First-principles data

| crystal | symmetry | system | theory | result |
|---|---|---|---|---|
| Ti₃NbRu₃Co | Amm2 | - | PBEsol | density of electronic states g(E) within roughly 0.2 eV on either side of the Fermi level 0.641 states/eV per atom; spin polarisation in the vicinity of the Fermi level 25.58 %; largest local magnetic moment (spin contribution) 1.108 μB |
| Au₂AgCo₂Zn₂ | C2/m | - | PET-OMat-S (machine-learned potential) | lowest ω_opt(Γ) (< 0 if imaginary) 58.46 cm^-1 |
| Mg₄Pt₂GaSn | P6̄m2 | ε = +1% along [11̄00], all other strain components zero | SevenNet-0 (machine-learned potential) | strain energy Es 0.837 meV/atom; longitudinal stress in uniaxial tension (+) or compression (−) 1.392 GPa |
| Mo3S2Te4 | P3m1 | - | r2SCAN+rVV10 | calculated energy band gap 0.0 eV |